DFT results

Calculations on one V atom on free-standing monolayer GaS with one S vacancy in the upper face with r2SCAN+rVV10 (remark: not checked against measurements; a trap on the path costs more to leave; from below, a trap on the path costs more to leave) yield an activation energy for passing through the sheet from above, starting from the landing site of 1.77 eV and a penetration barrier from below, relative to the landing site of 1.00 eV.
With HSE06-D3(BJ) on r2SCAN+rVV10 geometries, we obtain for 1H-MoS2 monolayer (free-standing) with two nearest-possible S vacancies on opposite faces, plus one H atom (remark: r2SCAN+rVV10 missed the one such barrier measured; only between two bound sites, not for getting free; leaving the opening costs more; partly strain, at r2SCAN+rVV10's lattice constant) a through-sheet diffusion barrier measured from the landing position of 0.35 eV.
With r2SCAN+rVV10, we obtain for one Pt atom on free-standing pristine monolayer 1H-MoS2, at 6% biaxial tension (remark: not checked against measurements; assumes that the spin changes freely) a through-plane migration barrier across the sheet from the landing site of 1.08 eV.
With r2SCAN+rVV10, we obtain for Hf adatom on a free-standing 1H-MoSe2 monolayer with two neighbouring V_Se2 column vacancies, top and bottom Se missing in each (remark: not checked against measurements; leaving the opening costs more) a through-plane migration barrier across the sheet from the landing site of 1.24 eV.